Crystal & Symmetry & Case & Functional & Electronic DOS in a window of about ±0.2 eV centered on the Fermi energy [states/eV per atom] \\
\hline
(10$\bar{1}$0)-oriented V$_3$Ta$_2$Si surface & P6$_3$/mmc & 8.6 Å film & DFT-PBE & 1.196 \\
Mg5Cd & C2/m & (010) surface, 14.3 Å film & DFT-PBE & 0.435 \\